DFT results

[B3LYP-D4/C-PCM] intermediate IM2 in the attack of H3PO4 on Si(OSiH3)2(OH)-OH (a molecular model of SiO2) leading to Si–O cleavage in water, 3 further explicit waters, etchant at 1 mol/L, associative path; at this point: adduct: Si-O distance (bond to the leaving group) = 1.924 Å
[ωB97X-D3(BJ)] the gas-phase reaction Si(CH3)3(OCH3) + cyclo[OSiH2OSiH2] → Si(CH3)3(OSiH2OSiH2OCH3), second reactant: a molecular model of a siloxane ring of two Si; surface modeled: silica: Si-O distance (broken bond, in the product) = 3.74 Å, Si-O Mayer bond order (broken bond, in the product) = 0.00, Si-O distance (shorter new bond in the product) = 1.64 Å, Si-O Mayer bond order (shorter new bond in the product) = 1.16, Si-O distance (longer new bond in the product) = 1.66 Å, Si-O Mayer bond order (longer new bond in the product) = 1.02
[B3LYP-D4/C-PCM] fourth transition state in the aqueous cleavage of the Si-O bond of SiF3-OSiH3 (a cluster model of SiO2) by HF, 3 further explicit waters, etchant at 1 mol/L, associative path; at this point: Si-O breaks and H transfer: Si-O distance (bond to the leaving group) = 3.042 Å, magnitude of the imaginary frequency = 70 cm-1
[ωB97X-D3(BJ)] transition state for the gas-phase reaction of Si(CH3)3(OCH3) with Si(OCH3)(OSiH3)3 to give Si(CH3)3(OSi(OSiH3)3) and CH3OCH3, singlet path; second reactant: a molecular model of a methoxy group; surface modeled: silica: Si-O distance (breaking bond) = 1.76 Å, Si-O Mayer bond order (breaking bond) = 0.72, C-O distance (breaking bond) = 2.00 Å, C-O Mayer bond order (breaking bond) = 0.33, Si-O distance (forming bond) = 2.03 Å, Si-O Mayer bond order (forming bond) = 0.41
[B3LYP-D4/C-PCM] third transition state in the aqueous cleavage of the Si-O bond of Si(OSiH3)2(OCH3)-OSiH3 (a cluster model of SiO2) by water (helped by H3PO4), 3 further explicit waters, etchant at 1 mol/L, associative path; at this point: H transfer: Si-O distance (bond to the leaving group) = 1.641 Å, magnitude of the imaginary frequency = 270 cm-1
[B3LYP-D4/C-PCM] the third transition state in the aqueous cleavage of the Si-O bond of SiF3-OSi(OH)3 (a cluster model of SiO2) by NH3, 3 further explicit waters, etchant at 1 mol/L, associative path; at this point: 2 H transfers: Si-O distance (bond to the leaving group) = 1.729 Å, magnitude of the imaginary frequency = 482 cm-1
[B3LYP-D4/C-PCM] the first transition state in the aqueous cleavage of the Si-O bond of SiF3-OGe(OH)3 (a cluster model of SiGe's oxide) by acid hydrolysis with H3O⁺, 3 further explicit waters, etchant at 1 mol/L, associative path; at this point: Si-O forms: Si-O distance (bond to the leaving group) = 1.605 Å, magnitude of the imaginary frequency = 159 cm-1, Si-O distance (forming bond) = 2.240 Å, angle between the forming bond and the bond to the leaving group = 82 degrees
[B3LYP-D4/C-PCM] first intermediate in the aqueous cleavage of the Si-O bond of Si(OH)2F-OH by HF2⁻, 3 further explicit waters, etchant at 1 mol/L, associative path; at this point: adduct: Si-O distance (bond to the leaving group) = 1.685 Å
[B3LYP-D4/C-PCM] fourth transition state in the aqueous cleavage of the Si-O bond of SiF3-OSiH3 (a cluster model of SiO2) by H3PO4, 3 further explicit waters, etchant at 1 mol/L, associative path; at this point: Si-O breaks and H transfer: Si-O distance (bond to the leaving group) = 2.944 Å, magnitude of the imaginary frequency = 65 cm-1
[B3LYP-D4/C-PCM] fourth transition state in the aqueous cleavage of the Si-O bond of Si(OSiH3)F2-OSiH3 (a cluster model of SiO2) by F⁻ with NH4⁺, 3 further explicit waters, etchant at 1 mol/L, its parts already together, associative path; at this point: Si-O breaks: Si-O distance (bond to the leaving group) = 2.487 Å, magnitude of the imaginary frequency = 68 cm-1
[B3LYP-D4/C-PCM] intermediate species in Si–O bond rupture via HF attack on Si(OH)3-OSi(OH)F2 (a molecular model of SiO2) in aqueous medium, 3 further explicit waters, etchant at 1 mol/L, associative path; at this point: adduct: Si-O distance (bond to the leaving group) = 1.727 Å, Si-F distance (new bond) = 1.740 Å, angle between the new bond and the bond to the leaving group = 177 degrees
[B3LYP-D4/C-PCM] the second intermediate in the aqueous cleavage of the Si-O bond of SiF3-OSi(OH)3 (a cluster model of SiO2) by OH⁻, 3 further explicit waters, etchant at 1 mol/L, associative path; at this point: adduct: Si-O distance (bond to the leaving group) = 1.728 Å
[B3LYP-D4/C-PCM] intermediate species in Si–O bond rupture via NH3 attack on Si(OH)3-OSi(OH)3 (a molecular model of SiO2) in aqueous medium, 3 further explicit waters, etchant at 1 mol/L, associative path; at this point: adduct: Si-O distance (bond to the leaving group) = 1.736 Å, Si-N distance (new bond) = 1.982 Å, angle between the new bond and the bond to the leaving group = 179 degrees
[B3LYP-D4/C-PCM] second transition state in the aqueous cleavage of the Si-O bond of Si(OH)3-OPO(OH)2 (a cluster model of phosphosilicate glass) by acid hydrolysis with H3O⁺, 3 further explicit waters, etchant at 1 mol/L, associative path; at this point: H transfer: Si-O distance (bond to the leaving group) = 1.808 Å, magnitude of the imaginary frequency = 412 cm-1
[B3LYP-D4/C-PCM] third transition state in the aqueous cleavage of the Si-O bond of Si(CH(CH3)2)(OH)2-OSiH3 (a cluster model of a low-k film or a silane's monolayer) by HF with H3O⁺, 3 further explicit waters, etchant at 1 mol/L, its parts already together, associative path; at this point: H transfer: Si-O distance (bond to the leaving group) = 2.012 Å, magnitude of the imaginary frequency = 356 cm-1
[B3LYP-D4/C-PCM] first transition state in the aqueous cleavage of the Si-O bond of Si(OH)3-OGa(OH)2(H2O) (a cluster model of a silicate of Ga) by water, 3 further explicit waters, in pure water, associative path; at this point: Si-O forms: Si-O distance (bond to the leaving group) = 1.751 Å, magnitude of the imaginary frequency = 134 cm-1, Si-O distance (forming bond) = 2.254 Å, angle between the forming bond and the bond to the leaving group = 177 degrees
[B3LYP-D4/C-PCM] second intermediate in the aqueous cleavage of the Si-O bond of Si(OH)3-OHf(OH)3 (a cluster model of a silicate of Hf) by OH⁻, 3 further explicit waters, etchant at 1 mol/L, associative path; at this point: adduct: Si-O distance (bond to the leaving group) = 1.861 Å
[B3LYP-D4/C-PCM] third intermediate in the aqueous cleavage of the Si-O bond of SiF3-OSi(OSiH3)3 (a cluster model of SiO2) by water, 3 further explicit waters, in pure water, associative path; at this point: adduct: Si-O distance (bond to the leaving group) = 1.908 Å
[B3LYP-D4/C-PCM] third transition state in the aqueous cleavage of the Si-O bond of Si(OH)3-OSiF3 (a cluster model of SiO2) by water (helped by H3PO4), 3 further explicit waters, etchant at 1 mol/L, associative path; at this point: Si-O breaks and H transfer: Si-O distance (bond to the leaving group) = 2.247 Å, magnitude of the imaginary frequency = 165 cm-1
[B3LYP-D4/C-PCM] the second transition state in the aqueous cleavage of the Si-O bond of Si(OSiH3)2(OCH3)-OSiH3 (a cluster model of SiO2) by F⁻, 3 further explicit waters, etchant at 1 mol/L, associative path; at this point: Si-O breaks: Si-O distance (bond to the leaving group) = 2.461 Å, magnitude of the imaginary frequency = 138 cm-1
[B3LYP-D4/C-PCM] the first transition state in the aqueous cleavage of the Si-O bond of Si(OSiH3)(OH)2-OSiH3 (a cluster model of SiO2) by HF with acetic acid, 3 further explicit waters, etchant at 1 mol/L, its parts already together, associative path; at this point: Si-F forms: Si-O distance (bond to the leaving group) = 1.633 Å, magnitude of the imaginary frequency = 144 cm-1, Si-F distance (forming bond) = 2.234 Å, angle between the forming bond and the bond to the leaving group = 82 degrees
[B3LYP-D4/C-PCM] transition state in the aqueous cleavage of the Si-O bond of Si(CH3)3-OSi(OH)3 (a cluster model of a silylated oxide or low-k film) by HF with H3O⁺, 3 further explicit waters, etchant at 1 mol/L, its parts already together, direct path with no adduct; at this point: Si-F forms, Si-O breaks and 3 H transfers: Si-O distance (bond to the leaving group) = 1.930 Å, magnitude of the imaginary frequency = 271 cm-1, Si-F distance (forming bond) = 2.177 Å, angle between the forming bond and the bond to the leaving group = 174 degrees
[B3LYP-D4/C-PCM] second transition state for H3PO4-assisted hydrolysis of the Si–O bond in the SiO2 cluster model Si(OSiH3)F2-OSiH3 in aqueous solution, 3 further explicit waters, etchant at 1 mol/L, associative path; at this point: H transfer: Si-O distance (bond to the leaving group) = 1.651 Å, magnitude of the imaginary frequency = 350 cm-1
[ωB97X-D3(BJ)] gaseous Si(OSiH3)⁻, triplet, anion of: (siloxo)silicon: Si-O distance (center to ligand) = 1.763 Å